{"compound": "ZrTiNSe", "space_group": "R3m", "system": "on the lattice of ZrTiCSe", "method": "HSE", "density of states within about 0.2 eV of the Fermi level [states/eV per atom]": 0.430, "mean Fermi velocity [10⁵ m/s]": 5.185}
{"compound": "K2CaH3F", "space_group": "Immm", "system": "+0.5% (001) biaxial strain", "method": "HSE", "calculated smallest direct gap [eV]": 4.514, "energy relative to the unstrained cell [meV/atom]": 0.199, "mean in-plane stress, positive in tension [GPa]": 0.323}